Task: estimate the DFT-r2SCAN result for Cu2ZnSiS4 (Pmn21) (+1.5% biaxial strain in the (001) plane, other dimensions held) (remark: without LO-TO splitting).
Answer: highest optical phonon frequency at Γ 499 cm-1

Q: What does r²SCANh give for orthorhombic YSc2GaN4 (Cmmm)?
A: The calculated energy gap is 1.54 eV.

Task: estimate the DFT-HSE06 result for tetragonal AgGaS2.
Answer: lowest optical-branch frequency at the BZ center (negative for an imaginary mode) 40.36 cm-1

Q: What does r²SCAN+D3(BJ)-ATM give for SrCaSnO4 (Pmc21)?
A: The E_f is -2.72 eV/atom.

Task: estimate the r²SCAN+SOC result for orthorhombic W5Ag (Cmmm).
Answer: calculated energy gap 0.00 eV

Task: estimate the DFT-PBEsol result for scheelite-type BaMoO4 (I4_1/a) (+0.8% [100] uniaxial strain).
Answer: energy relative to the unstrained structure 0.165 meV per atom and uniaxial normal stress (compression negative) 0.408 GPa

Q: What does DFT (LDA) give for 2-MnP4 (biaxial ε∥ = -1%, (010) plane)?
A: The energy relative to the unstrained structure is 3.861 meV per atom and the mean in-plane stress (negative in compression) is -4.534 GPa.

Task: estimate the DFT-PBEsol result for rhombohedral Ag6TeO6 (R-3).
Answer: bulk elastic modulus 69 GPa

Task: estimate the SevenNet-l3i5 (machine-learned potential) result for BiAlF6 (R-3).
Answer: lowest optical-branch frequency at the BZ center (negative for an imaginary mode) 92.73 cm-1

Task: estimate the DFT-r2SCAN result for orthorhombic CaIn2S4 (Cccm) (remark: doubtful).
Answer: mh* (harmonic average over directions) 0.749 mₑ

Task: estimate the EV93 result for CdZn5Te6 (P3m1) (on the lattice of MgZn5Te6).
Answer: calculated minimum vertical band gap 1.500 eV

Q: What does HLE17 give for monoclinic In2Al2N3Sb (Cm)?
A: The electronic DOS in a window of about ±0.2 eV centered on the Fermi energy is 0.159 states/eV per atom.